Calculated properties

Q: What does HSE06 on r2SCAN geometries give for an O atom (bonded to 1 In, 1 Ga and 2 Zn at 1.93 to 2.11 Å) in amorphous phase of InGaZnO4 (270 K/ps quench) (quenched sample no. 1, free of defects) (remark: such values missed their lab check; a learned potential made the glass)?
A: The NQCC C_Q for ¹⁷O is -1.89 MHz.